Simulation summary

* Ru2PtNiAl4 (R-3m), (11-20) surface, 8.4 Å film: r2SCAN+rVV10 (remark: doubtful) density of states N(E) averaged over approximately E_F ± 0.2 eV 0.437 states/eV per atom
* CaScAu4 (P4/mmm), (101) surface, 13.3 Å film: r2SCAN density of states N(E) averaged over approximately E_F ± 0.2 eV 0.482 states/eV per atom
* MoPtNi2(100) slab (I4/mmm, #139), 3.7-Å-thick slab: mBEEF density of states N(E) averaged over approximately E_F ± 0.2 eV 1.432 states/eV per atom
* FePd3Cu(001) slab (Cmcm, #63), 3.9-Å-thick slab: LDA density of states N(E) averaged over approximately E_F ± 0.2 eV 1.022 states/eV per atom, spin polarisation of the electronic states near the Fermi level -60.73 %, maximum local spin moment 3.169 μB
* CaCu2P2(100) slab (P4/nmm, #129), 6.0-Å-thick slab: r2SCAN density of states N(E) averaged over approximately E_F ± 0.2 eV 0.475 states/eV per atom
* Zr2Ag3 (I4/mmm), (110) surface, 4.7 Å film: r2SCAN+SOC density of states N(E) averaged over approximately E_F ± 0.2 eV 0.814 states/eV per atom
* Fe8Sn(101) slab (I4/mmm, #139), 12.9-Å-thick slab: r2SCAN density of states N(E) averaged over approximately E_F ± 0.2 eV 0.741 states/eV per atom, spin polarisation of the electronic states near the Fermi level -52.58 %, maximum local spin moment 3.098 μB
* CaMn2NP, (100) film, about 7 Å thick (on the ordered crystal's own axes): r2SCAN density of states N(E) averaged over approximately E_F ± 0.2 eV 0.338 states/eV per atom, spin polarisation of the electronic states near the Fermi level -11.26 %, maximum local spin moment 2.672 μB
* V2IrTe6 (C2/m), (010) surface, 7.9 Å film: HSE06 density of states N(E) averaged over approximately E_F ± 0.2 eV 0.198 states/eV per atom, spin polarisation of the electronic states near the Fermi level 32.26 %, maximum local spin moment 2.205 μB
* Ta2WSi2 (P4/mbm), (100) surface, 13.1 Å film: r2SCAN+SOC density of states N(E) averaged over approximately E_F ± 0.2 eV 0.398 states/eV per atom
* CaAuZn2, (010)-cut slab, slab thickness of about 10 Å, indexed in the ordered cell, Ca atoms nearest the surface replaced with Mg: BEEF-vdW (remark: doubtful) density of states N(E) averaged over approximately E_F ± 0.2 eV 0.482 states/eV per atom
* Ba5Zn4Ga(101) slab (P4/mmm, #123), 11.7-Å-thick slab: HSE06 (remark: doubtful) density of states N(E) averaged over approximately E_F ± 0.2 eV 0.732 states/eV per atom
* Ti3AsSe3(0001) slab (P6_3/m, #176), 8.8-Å-thick slab: TM density of states N(E) averaged over approximately E_F ± 0.2 eV 1.083 states/eV per atom
* Sr2PtAl(11-20) slab (R3m, #160), 6.5-Å-thick slab: optB88-vdW density of states N(E) averaged over approximately E_F ± 0.2 eV 0.790 states/eV per atom
* La5Ag3 (P4/mmm), (110) surface, 5.3 Å film: vdW-DF2 density of states N(E) averaged over approximately E_F ± 0.2 eV 1.475 states/eV per atom
* Cu2In2Sb(100) slab (C2/m, #12), 8.6-Å-thick slab: HSE06 density of states N(E) averaged over approximately E_F ± 0.2 eV 0.429 states/eV per atom
* L12 titanium trialuminide(111) slab, 11.4-Å-thick slab: PBEsol density of states N(E) averaged over approximately E_F ± 0.2 eV 0.387 states/eV per atom
* Hf3ZrC2Sn2(11-20) slab (P3m1, #156), 8.3-Å-thick slab: r2SCAN density of states N(E) averaged over approximately E_F ± 0.2 eV 0.478 states/eV per atom
* Zr2Ni2Sb(101) slab (P4/mbm, #127), 9.6-Å-thick slab: AM05 density of states N(E) averaged over approximately E_F ± 0.2 eV 0.712 states/eV per atom
* ZrCd3(111) slab (Pm-3m, #221), 10.0-Å-thick slab: r2SCAN (remark: doubtful) density of states N(E) averaged over approximately E_F ± 0.2 eV 0.772 states/eV per atom
* TiSTe (R-3m, #166), 2D slab, 2-layer stack: optB88-vdW density of states N(E) averaged over approximately E_F ± 0.2 eV 0.513 states/eV per atom
* Ir4CuAl5(110) slab (P4/mmm, #123), 4.2-Å-thick slab: SOGGA density of states N(E) averaged over approximately E_F ± 0.2 eV 0.580 states/eV per atom
* Ir2Pt, (010)-cut slab, ≈12 Å thick, Ir → Cu substitution at the outermost Ir sites: HSEsol density of states N(E) averaged over approximately E_F ± 0.2 eV 0.822 states/eV per atom
* LiCeCu2P2 (P-3m1): HSE06 density of states N(E) averaged over approximately E_F ± 0.2 eV 0.033 states/eV per atom, spin polarisation of the electronic states near the Fermi level 9.84 %, maximum local spin moment 0.976 μB
* chromium gallium carbide(11-20) slab (R-3m, #166), 8.5-Å-thick slab: HSE12 density of states N(E) averaged over approximately E_F ± 0.2 eV 0.171 states/eV per atom, spin polarisation of the electronic states near the Fermi level -8.46 %, maximum local spin moment 2.853 μB
* Ti3Se (I-4), (110) surface, 14.2 Å film: HSE06 density of states N(E) averaged over approximately E_F ± 0.2 eV 0.602 states/eV per atom
* Pd4In3Al(110) slab (P4/mmm, #123), 4.4-Å-thick slab: HSE12 (remark: doubtful) density of states N(E) averaged over approximately E_F ± 0.2 eV 0.347 states/eV per atom
* Ta2WTiC4 (I-4m2, #119): rMS-RPBEl density of states N(E) averaged over approximately E_F ± 0.2 eV 0.342 states/eV per atom
* SrIr2As2(100) slab (I4/mmm, #139), 8.1-Å-thick slab: TM density of states N(E) averaged over approximately E_F ± 0.2 eV 0.323 states/eV per atom
* TiRuP (P-62m, #189): rMS-RPBEl density of states N(E) averaged over approximately E_F ± 0.2 eV 0.701 states/eV per atom
* Sr4Ca3(110) slab (I4/mmm, #139), 9.7-Å-thick slab: r2SCAN density of states N(E) averaged over approximately E_F ± 0.2 eV 1.488 states/eV per atom
* MgSc4Al5(101) slab (P4/mmm, #123), 6.2-Å-thick slab: PBEsol density of states N(E) averaged over approximately E_F ± 0.2 eV 0.950 states/eV per atom